Calculated properties

At the r2SCAN meta-GGA level, Mo2Ni4Al3Ga3 in I4/mmm (remark: without LO-TO splitting) shows an ω_max(Γ) of 341 cm^-1.
At the HSEsol level, Rb2MgCdF6 in Fm-3m shows a computed smallest direct gap of 7.184 eV.